r2SCAN ΔSCF on r2SCAN+rVV10 geometries gives a surface Ir atom (bonded to H and 9 Ir, and to Al of the adsorbate; 0.1 Å above the adsorbate-free surface's top heavy atom) beside reacted AlHMe2 (split into CH3Al (on Ir), H (on Ir) and CH3 (on Ir)) on clean Ir(111) (coverage 0.98 × 10¹⁴ cm⁻²) (remark: its lab check passed, but had no case like this; other products may be lower) an Ir 4f7/2 core-level binding energy (CLBE, Fermi-level reference, aligned to one measured peak) of 60.70 eV, an Ir 4f7/2 BE shift from the substrate signal of -0.11 eV, an Ir 4f7/2 BE shift from the substrate line (initial-state part only) of -0.33 eV and a final-state component of the Ir 4f7/2 CLS (referenced to the substrate line) of 0.22 eV.